First-principles data

We ran HSE on Zr3Bi2Sb in Cmcm and found that its density of states within about 0.4 eV of the Fermi level is 0.450 states/eV per atom.